| crystal | system | theory | remark | result |
|---|---|---|---|---|
| Si(001)(2×1)-H | band of the twist of SiH2 bonded to two Si (one mode per cell) at the reacting site before the step H* + H* → H2(g) (with one atom from each of two neighbouring top atoms that aren't dimerised (SiH-H and GeH-H); each site atom also has an outer H), in-plane cell area of 2.4 nm² | rev-vdW-DF2 | not checked against measurements | infrared intensity per cell for polarization perpendicular to the surface 0.0 km/mol |
| OH-terminated α-cristobalite SiO$_2$(101) with 4.9 single Si-OH groups per nm² | band of the skeletal bend at N bonded to two C and Mo (mixed with the skeletal bend at Mo bonded to three N and O; one mode per cell) at the reacting site after the step O-H* + Mo(NtBu)2(NMe2)2 → O-Mo(NtBu)2(NMe2)* + HNMe2, in-plane cell area of 1.6 nm² | PBEsol | not checked against measurements; the product may have lower forms; rough, from few k-points | infrared intensity per cell, sum of the two in-plane polarizations 1.0 km/mol |